Simulation summary

r²SCAN+rVV10 run on NbOI2(100) in C2, outermost layer I, subsurface I and Nb2O2 finished: I surface-atom displacement along the outward normal, referenced to the slab center = 0.02 angstrom
r2SCAN meta-GGA run on Ta2N(0001) in P-31m, outermost layer half a layer of N, subsurface 3 Ta finished: N surface-atom displacement along the outward normal, referenced to the slab center = -0.29 angstrom
r2SCAN meta-GGA run on La2ZnTiO6 in P21/c, (10-1) surface, ending in O over O and O finished: O surface-atom displacement along the outward normal, referenced to the slab center = -0.28 angstrom
r2SCAN meta-GGA run on Ca2FeN2(001) in C2/m, outermost layer Fe, subsurface N finished: Fe surface-atom displacement along the outward normal, referenced to the slab center = -0.18 angstrom
r2SCAN meta-GGA run on Sr3Zn3Al(20-1) in C2/m, outermost layer Sr, subsurface 2 Sr finished: Sr surface-atom displacement along the outward normal, referenced to the slab center = 0.00 angstrom
r2SCAN meta-GGA run on C15 TmIr2(100), outermost layer half a layer of Tm, subsurface 2 Ir finished: Tm surface-atom displacement along the outward normal, referenced to the slab center = -0.24 angstrom
r2SCAN meta-GGA run on Co2N in Pnnm, (010) surface, ending in half a plane of N over Co finished: N surface-atom displacement along the outward normal, referenced to the slab center = -0.17 angstrom
r²SCAN+rVV10 run on Pr3RuI3 in P21/m, (10-1) surface, ending in 2 I over 2 Pr finished: I surface-atom displacement along the outward normal, referenced to the slab center = -0.07 angstrom